{"compound": "Ca2YNbO6", "space_group": "P21/c", "method": "r²SCAN", "theoretical min. direct gap [eV]": 4.06}